Simulation summary

Q: What does HSE give for beta-SnS?
A: The calculated least direct gap is 1.03 eV.
In the lab, SnS (orthorhombic, Pnma) shows a smallest direct gap of 1.3 eV (bulk).

Task: estimate the r2SCAN+U+rVV10 result for CsCo2Cl5 (cesium cobalt chloride) (space group P31m, No. 157).
Answer: calculated least direct gap 3.22 eV

Task: estimate the r²SCAN result for CaBeC (calcium beryllium carbide) (space group Pnma, No. 62).
Answer: calculated least direct gap 1.11 eV

Q: What does r2SCAN+U give for CoFeReO6 (cobalt iron rhenium oxide) (space group P4_2nm, No. 102)?
A: The calculated least direct gap is 1.40 eV.

Q: What does HSE give for BaMgAsH (space group P4/nmm, No. 129)?
A: The calculated least direct gap is 2.10 eV.

Task: estimate the HSE result for 4H-SnS2.
Answer: calculated least direct gap 2.39 eV
Measurements on SnS2 (CdI2 type (C6), P-3m1) find a smallest direct gap of 2.88 eV (direct transition, optical absorption).

Q: What does HSEsol give for CdZn4Te5 (cadmium zinc telluride) (space group I-4, No. 82)?
A: The calculated least direct gap is 2.05 eV, the density is 5.78 g/cm³ and the energy above competing phases is 4 meV/atom.

Task: estimate the r²SCAN result for the Na-Mg-Bi compound NaMgBi (space group Pnma, No. 62).
Answer: calculated least direct gap 0.62 eV